{"compound": "Mg₂Zn₂Si₄P₃N₅", "space_group": "#1", "method": "r2SCAN", "remark": "doubtful: it includes the strain energy of another functional's geometry", "heat of formation [eV per atom]": -0.8}
{"compound": "ε-tantalum nitride", "space_group": "#189", "method": "AM05", "remark": "doubtful: it includes the strain energy of another functional's geometry", "heat of formation [eV per atom]": -1.5, "expt.": "TaN (phase not stated): formation enthalpy = -243.3 kJ/mol (298 K)"}